Computed values

| crystal | space group | functional | result |
|---|---|---|---|
| CaAlB3O7 | Cmme | r2SCAN meta-GGA | formation enthalpy -3.0 eV per atom |
| Mg3HgS2Cl4 | C2/m | HSE06 hybrid DFT | calculated direct gap Eg^dir 4.63 eV; theoretical density 3.04 g/cm³; energy relative to competing phases 0 meV per atom |
| Na₂SO₄ (sodium sulfate) | Fddd | G₀W₀@r2SCAN | calculated electronic energy gap Eg in the G0W0 approximation 9.34 eV |
| Ca₁₅Ti₁₅Tc₂O₄₈ | P1 | r2SCAN meta-GGA | formation enthalpy -3.3 eV per atom |
| Cs3Ag2H4Br4F5 | P-42m | HSE06 hybrid DFT | calculated E_gap 3.9 eV |
| Lu₂RuAl | P4/mmm | r2SCAN meta-GGA | theoretical density 10.00 g/cm³; energy relative to competing phases 56 meV per atom; E_coh per atom 5.15 eV per atom; Fermi-level density of states 0.53 per eV per atom |
| WCrAs₄ | C2/m | r2SCAN meta-GGA | largest atom-resolved magnetic moment 2.40 μ_B; saturation magnetisation μ_0M_s 0.00 T; Fermi-level spin polarization magnitude 0.00 %; energetic preference for ferromagnetism over the lowest-lying alternative ordering -33 meV per magnetic atom |
| Fr₃SbTe₃ | C2/c | r2SCAN+D4 | formation enthalpy -0.9 eV per atom |